{"compound": "moissanite-6H (SiC)", "system": "(11-20) surface", "method": "band alignment (HSE06, as a correction to r²SCAN+rVV10)", "margin for making hydrogen at pH 7 by HSE06 [eV]": 0.45, "margin for making oxygen at pH 7 by HSE06 [eV]": 1.23, "limiting margin for splitting neutral water by HSE06 at the most stable face [eV]": 0.45}